{"compound": "C4Hf3V", "space_group": "Pm-3m, No. 221", "system": "Zr-for-Hf substitution, substituted fraction x = 1/12", "method": "r²SCAN", "energy of substitution [eV]": 0.3}
{"compound": "Cu4TiTe4", "space_group": "I-42m", "system": "Bi substituting for Te, 1 in 16", "method": "LDA", "remark": "doubtful: it includes the strain energy of another functional's geometry", "energy of substitution [eV]": 1.6}